Calculated properties

atomic O on the Rh(100) surface, 1.7 O atoms/nm², most stable site / rev-vdW-DF2 / height h of O above the top atoms of the bare surface: 1.03 angstrom / minimum O–Rh interatomic distance: 2.14 angstrom / Bader effective charge of O: -0.80 e
hydroxylated m-HfO$_{2}$($\bar{1}$11) with 2.3 terminal OH, 2.3 bridging OH and 2.3 H$_{2}$O per nm², C atom (in C2H5Zn; bonded to 3 H and C) of the adsorbed product of the step O-H* + ZnEt2 → O-ZnEt* + C2H6, adsorbate coverage of 0.76 per nm² / HSE06 ΔSCF on r2SCAN+rVV10 geometries (remark: its lab check passed, but had no case like this; the product may have lower forms) / C 1s binding energy (referenced to the vacuum level of the adsorbate-free surface, calibrated to one measured line): 289.48 eV
fifth transition state in the aqueous cleavage of the Si-P bond of SiF3-PH2 (a cluster model of phosphorus-doped silicon) by water, 3 further explicit waters, in pure water, associative path; at this point: Si-P breaks and H transfer / B3LYP-D4/C-PCM / Si–P distance to the leaving group: 2.908 angstrom / imaginary frequency (absolute value): 112 cm^-1
formation of SiN(CH$_{3}$)$_{2}$* and an adsorbed bromine atom from SiBrN(CH$_{3}$)$_{2}$* on silicon-terminated C49-type TiSi$_{2}$(021) (Miller indices for a < c < b) / harmonic transition-state theory on optB88-vdW//rev-vdW-DF2 (remark: the same calculation in rev-vdW-DF2 missed its lab check on barriers) / log10 of the forward rate constant in s⁻¹ at 200 °C: 9.4 / log10 of the forward rate constant in s⁻¹ at 300 °C: 10.2 / log10 of the forward rate constant in s⁻¹ at 400 °C: 10.8 / log10 of the reverse rate constant in s⁻¹ at 300 °C, per site at unit coverages: 4.4
HfB2 (space group P6/mmm), cleavage on the (0001) plane, AlB2-type structure / DFT (r2SCAN) (remark: this method missed its lab check; r2SCAN probably overstates the clean faces' magnetism; leaves out plastic flow and lattice trapping) / Griffith fracture toughness K_Ic: 2.06 MPa m^0.5
amorphous In-Zn-O with In:Zn = 1:5, Zn atom (bonded to 4 O; 3.71 Å from the defect) at an O vacancy with one H 3.5 Å away (charge -1; as H on metal; the missing O was bonded to 1 In and 3 Zn; the metals nearest to the vacant site are In at 1.6 Å, Zn at 1.9 Å, Zn at 2.6 Å, Zn at 2.6 Å and Zn at 3.0 Å) / HSE06 on r2SCAN geometries (remark: such values missed their lab check; a learned potential made the glass; metals trap two of the electrons, and in HSE06 such forms are almost never as stable as charge +1; includes a lasting rearrangement of the glass) / ⁶⁷Zn quadrupolar coupling constant C_Q: -24.5 MHz
RuCp2 adsorbed on Ru(10-15) precovered with 1.8 (Cp) per nm², cell cross-section 1.69 nm^2 / RPBE//rev-vdW-DF2 (remark: the same calculation in rev-vdW-DF2 missed its lab check on clean surfaces; an adsorbate's ring lies on the surface, and has nearly left its metal) / chemisorption or physisorption energy (negative if bound): 0.65 eV
fluorinated α-Al2O3(0001), with 15.3 F per nm², ligand transfer F* + TiCl4 → Cl* + TiFCl3, which hands Cl to a top Al atom (originally bonded to 3 O and 3 F; already with 2 Cl in place of as many F), 1.37 nm² cell / rev-vdW-DF2//r2SCAN+rVV10 (remark: not checked against measurements; a surface atom is also pulled from its site) / energy of reaction from the isolated reactants to the adsorbed products, without desorption: 0.63 eV
triclinic ordered GeSe$_{0.75}$S$_{0.25}$ (space group P$\bar{1}$, No. 2), Sb atom occupying a Se lattice site ($\mathrm{Sb_{Se}}$), ordered alloy, 2i site, 3 Ge neighbors at 2.57 Å on average, most favorable growth conditions for the defect, Δμ_Sb = 0 eV, Δμ_Se = -0.48 eV relative to the elements / r2SCAN+rVV10 with HSE06 band edges (remark: not checked against measurements) / formation energy (charge 0, Fermi level at VBM): 1.36 eV / formation energy (charge -1, Fermi level at VBM): 1.57 eV / energy of defect formation with the Fermi level at the gap centre: 0.85 eV
diamond cubic Si, complex formed by substitutional Te and substitutional Ga ($\mathrm{Te_{Si}}$–$\mathrm{Ga_{Si}}$), charge 0, spin 1/2, about C3v symmetry, nucleus: Si with 4 Si at 2.35 to 2.36 Å, 3.65 Å from the atom with the most spin, mean of 6 alike / hybrid DFT (HSE06) (remark: the cell is far too small for this state; sensitive to the k-mesh; the isotropic part lacks core polarization) / ²⁹Si principal hyperfine coupling constant (smallest in magnitude): -9.45 MHz / intermediate-magnitude principal value of the ²⁹Si hyperfine tensor: -10.2 MHz / ²⁹Si A-tensor eigenvalue of greatest magnitude: -11.2 MHz
the gas-phase ion-pair formation e⁻ + Ge(NH2)(dmamp) → Ge(dmamp)⁺ + NH2⁻ + e⁻, dmamp: 1-dimethylamino-2-methyl-2-propoxo / B2GP-PLYP-D3(BJ)//ωB97X-D3(BJ) (remark: not checked against measurements) / thermochemical onset at 0 K: 7.92 eV
zinc-blende GaP (space group F-43m), Te on P's site next to Zn on Ga's site, charge 0, atom: Zn with 3 P at 2.32 Å and 1 Te at 2.65 Å, part of the defect / PBEsol ΔSCF on r2SCAN geometries (remark: such values missed their lab check, which had only other elements; one k-point can split like atoms by about 0.3 eV) / Zn 2p BE shift referenced to the zinc-on-gallium defect with charge -1: 0.52 eV